{"compound": "Rb2HgNbBr6", "space_group": "R-3m", "method": "r2SCAN+rVV10", "nearest neighbours (Nb–Br) [Å]": 2.58, "nearest neighbours (Rb–Br) [Å]": 3.56, "nearest neighbours (Hg–Br) [Å]": 3.61}
{"compound": "KAlCr2O8", "space_group": "P-3m1", "method": "DFT-r2SCAN", "nearest neighbours (Cr–O) [Å]": 1.60, "nearest neighbours (Al–O) [Å]": 1.88, "nearest neighbours (K–O) [Å]": 2.87}